B2GP-PLYP-D3(BJ)//ωB97X-D3(BJ) predicts that ZnClBr → ZnBr + Cl (gas phase) (remark: not checked against measurements) has a bond cleavage energy at 0 K of 4.28 eV.

PBE0-D3(BJ)//ωB97X-D3(BJ) predicts that the gas-phase dissociation BMe(OH)2 → BMe(OH) + OH (remark: not checked against measurements) has a bond cleavage energy at 0 K of 6.13 eV.

CCSD(T)//ωB97X-D3(BJ) gives the gas-phase dissociation ScH(vinyl)2 → Sc(vinyl)2 + H (remark: not checked against measurements) a bond cleavage energy at 0 K of 3.31 eV.

B2GP-PLYP-D3(BJ)//ωB97X-D3(BJ) gives the gas-phase dissociation SiCl4(PMe3) → SiCl4 + PMe3 (remark: not checked against measurements) a bond cleavage energy at 0 K of 0.23 eV.

CCSD(T)//ωB97X-D3(BJ) gives the GeH<sub>3</sub> + OH dissociation channel of the isolated GeH<sub>3</sub>(OH) molecule (remark: not checked against measurements) a bond cleavage energy at 0 K of 4.27 eV.

B2GP-PLYP-D3(BJ)//ωB97X-D3(BJ) gives the gas-phase dissociation Rh(CNMe) → Rh + CNMe (CNMe: methyl isocyanide) (remark: not checked against measurements; a ground state's spin is unsure; an atom's spin-orbit lowering may be too small) a bond cleavage energy at 0 K of 2.31 eV.

B2GP-PLYP-D3(BJ)//ωB97X-D3(BJ) gives the gas-phase dissociation WO2H(OiPr) → WO2H + OiPr (remark: not checked against measurements) a bond cleavage energy at 0 K of 5.31 eV.

CCSD(T)//ωB97X-D3(BJ) gives the TiCl<sub>2</sub>(OH) + OH dissociation channel of the isolated TiCl<sub>2</sub>(OH)<sub>2</sub> molecule (remark: not checked against measurements; some of this molecule's thresholds have a large triples correction) a bond cleavage energy at 0 K of 4.51 eV.

ωB97M-V//ωB97X-D3(BJ) gives the gas-phase dissociation S(OH)(OEt) → S(OEt) + OH (remark: not checked against measurements) a bond cleavage energy at 0 K of 3.14 eV.

r2SCAN-D4//ωB97X-D3(BJ) gives the gas-phase dissociation SiHF2I → SiHF2 + I (remark: not checked against measurements) a bond cleavage energy at 0 K of 3.28 eV.

CCSD(T)//ωB97X-D3(BJ) gives SnCl<sub>2</sub>(NH<sub>2</sub>) → SnCl(NH<sub>2</sub>) + Cl (gas phase) (remark: not checked against measurements) a bond cleavage energy at 0 K of 1.85 eV.

ωB97M-V//ωB97X-D3(BJ) predicts that the AlH<sub>2</sub> + NCO dissociation channel of the isolated AlH<sub>2</sub>(NCO) molecule (remark: not checked against measurements) has a bond cleavage energy at 0 K of 5.38 eV.

r2SCAN-D4//ωB97X-D3(BJ) gives the gas-phase dissociation MoSCl → MoS + Cl (remark: not checked against measurements) a bond cleavage energy at 0 K of 4.47 eV.

r2SCAN-D4//ωB97X-D3(BJ) gives the gas-phase dissociation ZnMe → Zn + CH3 (remark: not checked against measurements) a bond cleavage energy at 0 K of 0.70 eV.

r2SCAN-D4//ωB97X-D3(BJ) predicts that the gas-phase dissociation SiMe3(iBu) → SiMe3 + iBu (remark: not checked against measurements) has a bond cleavage energy at 0 K of 3.43 eV.

CCSD(T)//ωB97X-D3(BJ) predicts that YOBr → YO + Br (gas phase) (remark: not checked against measurements) has a bond cleavage energy at 0 K of 4.03 eV.

PBE0-D3(BJ)//ωB97X-D3(BJ) predicts that the gas-phase dissociation SnMe2I → SnMe2 + I (remark: not checked against measurements) has a bond cleavage energy at 0 K of 1.97 eV.

B2GP-PLYP-D3(BJ)//ωB97X-D3(BJ) predicts that the gas-phase dissociation ZrCpH → ZrH + Cp (remark: not checked against measurements; a ground state's spin is unsure) has a bond cleavage energy at 0 K of 4.95 eV.

r2SCAN-D4//ωB97X-D3(BJ) gives the gas-phase dissociation iPr-fmd → (CH3)2CHNCHN + iPr (parent molecule: the neutral radical of the N,N'-diisopropylformamidinato ligand) (remark: not checked against measurements) a bond cleavage energy at 0 K of 2.97 eV.

PBE0-D3(BJ)//ωB97X-D3(BJ) gives SiF<sub>3</sub>Cl → SiF<sub>3</sub> + Cl (gas phase) (remark: not checked against measurements) a bond cleavage energy at 0 K of 4.91 eV.

r2SCAN-D4//ωB97X-D3(BJ) gives SnHF → SnF + H (gas phase) (remark: not checked against measurements) a bond cleavage energy at 0 K of 2.49 eV.

CCSD(T)//ωB97X-D3(BJ) gives the gas-phase dissociation ZrFCl2 → ZrCl2 + F (remark: not checked against measurements) a bond cleavage energy at 0 K of 6.87 eV.

PBE0-D3(BJ)//ωB97X-D3(BJ) gives the gas-phase dissociation Hf(MeCp)Me(OMe) → Hf(MeCp)(OMe) + CH3 (remark: not checked against measurements) a bond cleavage energy at 0 K of 3.11 eV.

PBE0-D3(BJ)//ωB97X-D3(BJ) gives the gas-phase dissociation HiPr-fmd → CH3CHNHCHNCH(CH3)2 + CH3 (parent molecule: N,N'-diisopropylformamidine) (remark: not checked against measurements) a bond cleavage energy at 0 K of 3.31 eV.

r2SCAN-D4//ωB97X-D3(BJ) predicts that the Ir(SiH<sub>3</sub>) + CO dissociation channel of the isolated Ir(SiH<sub>3</sub>)(CO) molecule (remark: not checked against measurements; includes a large, rough spin-orbit shift) has a bond cleavage energy at 0 K of 2.85 eV.

ωB97M-V//ωB97X-D3(BJ) gives the gas-phase dissociation InF3(PMe3) → InF3 + PMe3 (remark: not checked against measurements) a bond cleavage energy at 0 K of 1.61 eV.

r2SCAN-D4//ωB97X-D3(BJ) gives CrF<sub>2</sub> → CrF + F (gas phase) (remark: not checked against measurements) a bond cleavage energy at 0 K of 5.11 eV.

B2GP-PLYP-D3(BJ)//ωB97X-D3(BJ) gives the gas-phase dissociation Si(NH2)(NMe2) → Si(NH2) + NMe2 (remark: not checked against measurements) a bond cleavage energy at 0 K of 3.74 eV.

PBE0-D3(BJ)//ωB97X-D3(BJ) predicts that the gas-phase dissociation ZnEt(vinyl) → Zn(vinyl) + C2H5 (remark: not checked against measurements) has a bond cleavage energy at 0 K of 2.77 eV.

CCSD(T)//ωB97X-D3(BJ) predicts that MoCl<sub>2</sub>(CO)<sub>2</sub> → MoCl(CO)<sub>2</sub> + Cl (gas phase) (remark: not checked against measurements; a ground state's spin is unsure) has a bond cleavage energy at 0 K of 3.96 eV.

ωB97M-V//ωB97X-D3(BJ) gives the gas-phase dissociation WCl5(NHMe2) → WCl4(NHMe2) + Cl (remark: not checked against measurements) a bond cleavage energy at 0 K of 2.59 eV.

CCSD(T)//ωB97X-D3(BJ) gives ZrH<sub>2</sub>Cl<sub>2</sub> → ZrHCl<sub>2</sub> + H (gas phase) (remark: not checked against measurements) a bond cleavage energy at 0 K of 3.00 eV.